MgNaPO<sub>4</sub> in I-4 | r²SCAN+rVV10 | calculated band gap 5.36 eV
CsCN<sub>3</sub>H<sub>4</sub> in Pnma | HSE06 | calculated band gap 5.36 eV